Computed values

Calculations on LaCu₂Al₉ (space group I4₁/amd, no. 141) with r2SCAN yield an average Bader volume per La atom of 22.9 Å³, an average Bader volume per Cu atom of 20.4 Å³ and an average Bader volume per Al atom of 15.3 Å³.
With r²SCAN+rVV10, we obtain for K₂ScCrSe₄ (space group P2/m, no. 10) an average Bader volume per K atom of 20.6 Å³, an average Bader volume per Sc atom of 10.7 Å³, an average Bader volume per Cr atom of 11.3 Å³ and an average Bader volume per Se atom of 33.1 Å³.
With r2SCAN, we obtain for Nb₆RhPd (space group Pm-3, no. 200) an average Bader volume per Nb atom of 15.9 Å³, an average Bader volume per Rh atom of 21.4 Å³ and an average Bader volume per Pd atom of 20.6 Å³.
With r²SCAN+rVV10, we obtain for C₂₂H₁₆Cl₂CuN₈O₈ (space group P-1, no. 2) an average Bader volume per Cu atom of 9.9 Å³, an average Bader volume per C atom of 9.9 Å³, an average Bader volume per O atom of 17.3 Å³, an average Bader volume per N atom of 12.7 Å³, an average Bader volume per H atom of 5.7 Å³ and an average Bader volume per Cl atom of 5.4 Å³.
With r2SCAN, we obtain for Rb₂K₃IO₆ (space group C2/m, no. 12) an average Bader volume per Rb atom of 25.5 Å³, an average Bader volume per K atom of 19.6 Å³, an average Bader volume per I atom of 8.9 Å³ and an average Bader volume per O atom of 16.1 Å³.
Calculations on TmOs₂Si₂ (space group I4/mmm, no. 139) with r2SCAN yield an average Bader volume per Tm atom of 14.6 Å³, an average Bader volume per Os atom of 21.7 Å³ and an average Bader volume per Si atom of 11.9 Å³.
With r2SCAN, we obtain for Ag₂Al₂SnS₆ (space group C2/m, no. 12) an average Bader volume per Ag atom of 27.9 Å³, an average Bader volume per Al atom of 4.7 Å³, an average Bader volume per Sn atom of 14.1 Å³ and an average Bader volume per S atom of 27.2 Å³.
Calculations on CuSn4 (space group I4/mmm) with r2SCAN yield an average Bader volume per Cu atom of 15.3 Å³ and an average Bader volume per Sn atom of 27.3 Å³.
Calculations on Ca3CuGe2 (space group Pnma) with r2SCAN yield an average Bader volume per Ca atom of 15.8 Å³, an average Bader volume per Cu atom of 21.1 Å³ and an average Bader volume per Ge atom of 39.8 Å³.
With r2SCAN, we obtain for ScTaRh₂Bi₂ (space group Pmn2₁, no. 31) an average Bader volume per Sc atom of 11.9 Å³, an average Bader volume per Ta atom of 16.6 Å³, an average Bader volume per Rh atom of 22.2 Å³ and an average Bader volume per Bi atom of 27.1 Å³.
With r2SCAN, we obtain for PrIrGe₂ (space group Immm, no. 71) an average Bader volume per Pr atom of 19.7 Å³, an average Bader volume per Ir atom of 22.8 Å³ and an average Bader volume per Ge atom of 18.9 Å³.
With r2SCAN, we obtain for Na2PbP2O7 (space group P-1) an average Bader volume per Na atom of 8.8 Å³, an average Bader volume per Pb atom of 21.8 Å³, an average Bader volume per P atom of 2.9 Å³ and an average Bader volume per O atom of 16.2 Å³.
With r²SCAN+rVV10, we obtain for SrAs₂Se₄ (space group P1, no. 1) an average Bader volume per Sr atom of 19.7 Å³, an average Bader volume per As atom of 22.0 Å³ and an average Bader volume per Se atom of 33.9 Å³.
Calculations on ZrZnGa (space group Pnma) with r2SCAN yield an average Bader volume per Zr atom of 15.7 Å³, an average Bader volume per Zn atom of 16.3 Å³ and an average Bader volume per Ga atom of 19.1 Å³.
Calculations on V (space group Fd-3m, no. 227) with r2SCAN yield an average Bader volume per V atom of 13.8 Å³.
Calculations on Li₂DyYS₄ (space group P2/m, no. 10) with r2SCAN yield an average Bader volume per Li atom of 3.9 Å³, an average Bader volume per Dy atom of 15.3 Å³, an average Bader volume per Y atom of 14.1 Å³ and an average Bader volume per S atom of 31.5 Å³.